1. monoclinic CdGePAs in Cc: PBEsol+D3(BJ) (remark: doubtful: the gap is so narrow that the bands may be inverted) conduction-band effective mass 0.03 m0
2. monoclinic barium palladium oxide (BaPdO3) in C2/m, (100) slab, 9.7 Å slab: DFT-HSE06 γ_surf 0.4 J/m²
3. Sc3Cu4Si2 in P-62m, (10-10) surface, 16.4 Å film: DFT-PBEsol density of states within about 0.2 eV of the Fermi energy 0.587 states/eV per atom
4. orthorhombic calcium zinc oxide (CaZnO2) in Pnma, neutral vacant Ca site (Va_Ca), 32-atom supercell, referenced to the pure elements: DFT-r2SCAN formation energy E_f 8.6 eV